Calculated properties

Crystal  Case  Method  Remark  Result
Ru Σ7 (0001) twist GB (hcp) with Mg  1 solute atom per 1.33 nm²  RPBE  the same calculation in r2SCAN missed its lab check  min E_seg vs. substitutional solute in bulk Ru (E_seg < 0: segregation favored) -0.70 eV
interfacial Sn in the Ru(0001)/N-TiN(111) coincidence interface (N-terminated TiN)  on the most strongly compressed Ru site, 1.01 nm²/solute, 16:13 matched surface cells, rotated 13.9°, TiN strained by 0.3%/0.3%  r2SCAN meta-GGA  not checked against measurements; an idealized interface, with no sites tried inside the TiN  impurity segregation energy with respect to the substitutional position in bulk Ru (negative = attractive) -0.04 eV